the gas-phase dissociative electron attachment e⁻ + SbCl2(OEt) → SbCl2⁻ + OEt by PBE0-D3(BJ)//ωB97X-D3(BJ) (remark: not checked against measurements; a ground state's spin is unsure; a structure keeps a stray imaginary mode) -> thermodynamic threshold (T = 0 K) 1.13 eV
the gas-phase dissociative electron attachment e⁻ + TiClBr3 → TiClBr2⁻ + Br by PBE0-D3(BJ)//ωB97X-D3(BJ) (remark: not checked against measurements) -> thermodynamic threshold (T = 0 K) 0.95 eV
gas-phase dissociative ionization e⁻ + EtC≡CEt → CH3CH2CC + C2H5⁺ + 2 e⁻, parent molecule: 3-hexyne by PBE0-D3(BJ)//ωB97X-D3(BJ) -> thermodynamic threshold (T = 0 K) 13.46 eV
gas-phase dissociative electron attachment e⁻ + Ta(NtBu)(NEtMe)2 → Ta(NtBu)(NEtMe) + NEtMe⁻ by r²SCAN-D4//ωB97X-D3(BJ) (remark: not checked against measurements) -> thermodynamic threshold (T = 0 K) 3.41 eV
the gas-phase ion-pair formation e⁻ + InCl(OH2) → In(OH2)⁺ + Cl⁻ + e⁻ by PBE0-D3(BJ)//ωB97X-D3(BJ) (remark: not checked against measurements) -> thermodynamic threshold (T = 0 K) 6.15 eV
the gas-phase ion-pair formation e⁻ + Rh(CO)2 → Rh(CO)⁻ + CO⁺ + e⁻ by r²SCAN-D4//ωB97X-D3(BJ) (remark: not checked against measurements) -> thermodynamic threshold (T = 0 K) 14.34 eV
gas-phase dissociative ionization e⁻ + Rh(Me-amd)(CO)2 → Rh(CO)2 + Me-amd⁺ (rearranged) + 2 e⁻, Me-amd: N,N'-dimethylacetamidinato by ωB97M-V//ωB97X-D3(BJ) (remark: not checked against measurements) -> thermodynamic threshold (T = 0 K) 11.98 eV
the gas-phase dissociative ionization e⁻ + AlMe2(vinyl) → AlMe2 + C2H3⁺ + 2 e⁻ by PBE0-D3(BJ)//ωB97X-D3(BJ) (remark: not checked against measurements) -> thermodynamic threshold (T = 0 K) 12.44 eV
gas-phase ion-pair formation e⁻ + Hf(tBu)Cl3 → HfCl3⁻ + tBu⁺ + e⁻ by r²SCAN-D4//ωB97X-D3(BJ) (remark: not checked against measurements) -> thermodynamic threshold (T = 0 K) 8.41 eV
gas-phase ion-pair formation e⁻ + n-C3F7I → C2F5⁻ + CF2I⁺ + e⁻, parent molecule: heptafluoro-1-iodopropane by ωB97M-V//ωB97X-D3(BJ) (remark: not checked against measurements) -> thermodynamic threshold (T = 0 K) 9.82 eV
gas-phase ion-pair formation e⁻ + GaMe3(NH3) → GaMe3⁻ + NH3⁺ + e⁻ by B2GP-PLYP-D3(BJ)//ωB97X-D3(BJ) (remark: not checked against measurements) -> thermodynamic threshold (T = 0 K) 10.92 eV
RuOI₂⁻ formation by electron attachment to gas-phase RuO₂I₂ with loss of a neutral oxygen atom by ωB97M-V//ωB97X-D3(BJ) (remark: not checked against measurements; unsure, as CCSD(T) disagrees) -> thermodynamic threshold (T = 0 K) 0.50 eV
AsHF⁻ formation by electron attachment to gas-phase AsHF₂ with loss of a neutral fluorine atom by B2GP-PLYP-D3(BJ)//ωB97X-D3(BJ) (remark: not checked against measurements) -> thermodynamic threshold (T = 0 K) 3.45 eV
gas-phase dissociative ionization e⁻ + Si(NH2)(OMe) → Si(OMe)⁺ + NH2 + 2 e⁻ by B2GP-PLYP-D3(BJ)//ωB97X-D3(BJ) (remark: not checked against measurements) -> thermodynamic threshold (T = 0 K) 10.54 eV
the gas-phase dissociative electron attachment e⁻ + WHF → WH⁻ + F by CCSD(T)//ωB97X-D3(BJ) (remark: not checked against measurements) -> thermodynamic threshold (T = 0 K) 4.58 eV
dissociative electron ionisation of an isolated Sc(SiH₃)Cl₂ molecule giving neutral Sc(SiH₃)Cl, Cl⁺ and 2 outgoing electrons by B2GP-PLYP-D3(BJ)//ωB97X-D3(BJ) (remark: not checked against measurements) -> thermodynamic threshold (T = 0 K) 18.20 eV
the gas-phase ion-pair formation e⁻ + GeH2(iPr) → GeH2⁻ + iPr⁺ + e⁻ by r²SCAN-D4//ωB97X-D3(BJ) (remark: not checked against measurements) -> thermodynamic threshold (T = 0 K) 7.99 eV
the gas-phase dissociative ionization e⁻ + HfF(NMe2)2 → HfF(NMe2)⁺ + NMe2 + 2 e⁻ by ωB97M-V//ωB97X-D3(BJ) (remark: not checked against measurements) -> thermodynamic threshold (T = 0 K) 10.31 eV
gas-phase dissociative ionization e⁻ + SnCp(OH) → Sn(OH)⁺ + Cp + 2 e⁻ by ωB97M-V//ωB97X-D3(BJ) (remark: not checked against measurements) -> thermodynamic threshold (T = 0 K) 9.32 eV
gas-phase dissociative electron attachment e⁻ + GaMe3(PH3) → GaMe3⁻ + PH3 by ωB97M-V//ωB97X-D3(BJ) (remark: not checked against measurements) -> thermodynamic threshold (T = 0 K) 0.45 eV
gas-phase dissociative electron attachment e⁻ + TMDSO → (CH3)2SiHOSi(CH3)2⁻ + H, parent molecule: 1,1,3,3-tetramethyldisiloxane by ωB97M-V//ωB97X-D3(BJ) (remark: not checked against measurements) -> thermodynamic threshold (T = 0 K) 2.89 eV
the gas-phase ion-pair formation e⁻ + GaFBr2 → GaFBr⁺ + Br⁻ + e⁻ by B2GP-PLYP-D3(BJ)//ωB97X-D3(BJ) (remark: not checked against measurements) -> thermodynamic threshold (T = 0 K) 8.68 eV
gas-phase ion-pair dissociation e⁻ + CHFCl₂ → CFCl₂⁺ + H⁻ + e⁻ by ωB97M-V//ωB97X-D3(BJ) (remark: not checked against measurements) -> thermodynamic threshold (T = 0 K) 11.46 eV
gas-phase dissociative electron attachment e⁻ + SiHEt → SiEt⁻ + H by PBE0-D3(BJ)//ωB97X-D3(BJ) (remark: not checked against measurements) -> thermodynamic threshold (T = 0 K) 2.13 eV
dissociation of an isolated ZrOI molecule into ZrI and O⁻ upon capture of a free electron by PBE0-D3(BJ)//ωB97X-D3(BJ) (remark: not checked against measurements; a ground state's spin is unsure) -> thermodynamic threshold (T = 0 K) 6.26 eV
gas-phase ion-pair dissociation e⁻ + CoCl₂(OH₂) → CoCl(OH₂)⁺ + Cl⁻ + e⁻ by B2GP-PLYP-D3(BJ)//ωB97X-D3(BJ) (remark: not checked against measurements) -> thermodynamic threshold (T = 0 K) 7.73 eV
dissociation of an isolated CCl₂I molecule into CClI and Cl⁻ upon capture of a free electron by ωB97M-V//ωB97X-D3(BJ) (remark: not checked against measurements) -> thermodynamic threshold (T = 0 K) -0.55 eV
gas-phase ion-pair dissociation e⁻ + PtO₂ → PtO⁺ + O⁻ + e⁻ by B2GP-PLYP-D3(BJ)//ωB97X-D3(BJ) (remark: not checked against measurements) -> thermodynamic threshold (T = 0 K) 14.12 eV
the gas-phase ion-pair formation e⁻ + LaCl3(NCMe) → LaCl2(NCMe)⁺ + Cl⁻ + e⁻, NCMe: acetonitrile by r²SCAN-D4//ωB97X-D3(BJ) (remark: not checked against measurements) -> thermodynamic threshold (T = 0 K) 6.80 eV
gas-phase dissociative ionization e⁻ + NHtBu → tBu⁺ + NH + 2 e⁻, parent molecule: tert-butylaminyl radical by B2GP-PLYP-D3(BJ)//ωB97X-D3(BJ) (remark: not checked against measurements) -> thermodynamic threshold (T = 0 K) 9.91 eV
V(SiH₃)Cl₂⁺ (rearranged) + Cl + 2e⁻ channel in the electron ionization of gas-phase V(SiH₃)Cl₃ by B2GP-PLYP-D3(BJ)//ωB97X-D3(BJ) (remark: not checked against measurements; spin-contaminated) -> thermodynamic threshold (T = 0 K) 10.61 eV
dissociative electron ionisation of an isolated MnI(CO)₃ molecule giving neutral Mn(CO)₃, I⁺ and 2 outgoing electrons by PBE0-D3(BJ)//ωB97X-D3(BJ) (remark: not checked against measurements; includes a large, rough spin-orbit shift; a ground state's spin is unsure) -> thermodynamic threshold (T = 0 K) 13.08 eV